[r2SCAN] Ba2In3Sn [Cm]: volume = 33 Å³ per atom
[r2SCAN] NaLiRuCl6 [P-31c]: mean Bader basin volume (Na) = 9.6 Å³, mean Bader basin volume (Li) = 3.6 Å³, mean Bader basin volume (Ru) = 12.5 Å³, mean Bader basin volume (Cl) = 30.1 Å³